Computed values

| crystal | symmetry | system | theory | remark | binding energy of interstitial argon to the vacancy excluding ZPE (positive for attraction) [eV] | trapping energy of interstitial argon at the vacancy (positive if trapping is favourable, including r2SCAN zero-point energy) [eV] |
|---|---|---|---|---|---|---|
| Ni3Si | Pm-3m | Ar trapped at a vacancy of Ni, Ar next to 11 Ni and 1 Si, one Si atom moved from its own site to a site of Ni | r2SCAN+rVV10 on rescaled r2SCAN geometries | not checked against measurements; the lowest interstitial has a host atom off its site, which may take a high barrier to reach; in the undisturbed crystal it would dissolve less, bind to vacancies more strongly and perhaps move faster; the small cell strains the interstitial, raising its energy | 4.86 | 4.86 |
| TaC | No. 225 | argon trapped by the carbon vacancy, Ar next to 6 Ta and 12 C | RPBE on rescaled r2SCAN geometries | not checked against measurements; the small cell strains the interstitial, raising its energy | 4.67 | 4.68 |
| RhSi | No. 62 | argon trapped by the rhodium vacancy, Ar next to 3 Rh and 5 Si, host Si displaced off the lattice sites | PBEsol on rescaled r2SCAN geometries | not checked against measurements; the small cell strains the interstitial, raising its energy | 3.60 | 3.61 |
| Ti2N | No. 136 | argon trapped by the titanium vacancy, Ar next to 4 N and 5 Ti | PBEsol on rescaled r2SCAN geometries | not checked against measurements | 3.64 | 3.65 |
| TiSi2 | No. 70 | argon trapped by the titanium vacancy, Ar next to 4 Ti and 10 Si, one Si atom moved from its own site to a site of Ti | RPBE on rescaled r2SCAN geometries | not checked against measurements; the small cell strains the interstitial, raising its energy | 2.95 | 2.95 |